{"compound": "alpha-Hf2O(PO4)2", "space_group": "C2/m", "method": "r²SCAN shifted to the HSE06 gap", "refractive index at long wavelengths": 1.74, "electronic permittivity": 3.01, "refractive index at 589 nm": 1.75, "birefringence at long wavelengths": 0.011, "birefringence at 589 nm": 0.011, "Abbe number": 58}